Simulation summary

amorphous InGaZnO4 of low density (4.75 g/cm³), Zn atom (bonded to 3 O; 3.21 Å from the defect) at an O vacancy holding one H (charge -1; as H on metal; the missing O was bonded to 1 In and 2 Ga; nearest metals Ga at 1.6 Å, Ga at 1.8 Å, In at 2.3 Å, Zn at 3.2 Å and Zn at 3.2 Å) by r2SCAN (remark: not checked against measurements; a learned potential made the glass; metals trap two of the electrons, and in HSE06 such forms are almost never as stable as charge +1; without the cell's charged background, about 0.2 eV higher per unit of positive charge; with the core hole its sign may differ) → Zn 1s BE shift (initial state only) vs. mean Zn BE of the defect-free film 0.89 eV, initial-state zinc 1s core-electron binding energy minus that of the same atom without the defect 0.06 eV